At the r2SCAN+rVV10 level, LiCu5I6 [P3m1, No. 156] shows a ΔH_f of -0.36 eV atom⁻¹.